Compound; Symmetry; Method; Refractive index at long wavelengths; Electronic permittivity; Refractive index at 589 nm; Birefringence at long wavelengths; Birefringence at 589 nm; Abbe number
NaPbSI; R3m; r2SCAN+rVV10 shifted to the HSE06 gap; 2.46; 6.04; 2.65; 0.040; 0.060; 9.6